Computed values

gas-phase reaction SnH3(NEt2) → SnH3(NHEt) + C2H4 by transition-state theory on PBE0-D3(BJ) (remark: not checked against measurements) -> log10 of the high-pressure rate constant in s⁻¹ (200 °C) -14.7, log10 of the high-pressure rate constant in s⁻¹ (300 °C) -9.7, log10 of the high-pressure rate constant in s⁻¹ (400 °C) -6.3
unimolecular decomposition of the isolated MoCl(CO) cation to MoCl + CO⁺ by ωB97M-V//ωB97X-D3(BJ) (remark: not checked against measurements) -> dissociation energy at 0 K 7.62 eV